First-principles data

BC2N (space group R3m)
functional: r2SCAN
density ρ: 3.48 g/cc
energy above the lowest-energy combination of other phases: 281 meV per atom
cohesive energy of the solid: 6.96 eV/atom

Mg2GeO4 (space group Fd-3m)
functional: r2SCAN
density ρ: 4.39 g/cc
energy above the lowest-energy combination of other phases: -20 meV per atom
cohesive energy of the solid: 5.22 eV/atom
measured: density = 4.389 g/cm³ (spinel, single crystal, 298 K)

CsCoF6 (space group C2/m)
functional: r2SCAN+U
maximum atomic magnetic moment μ_max: 1.57 Bohr magnetons
magnetization: 0.00 T
energy change from FM to the most stable non-FM ordering: -1 meV per magnetic atom

Rb2Zn3O4 (space group C2/c)
functional: HSE06
calculated E_g^dir: 3.08 eV
density ρ: 5.07 g/cc
energy above the lowest-energy combination of other phases: -27 meV per atom